At the hybrid DFT (HSE06) level, RbPrBeF6 (P21/m) (remark: 4f levels left out) shows a computed E_gap of 9.53 eV.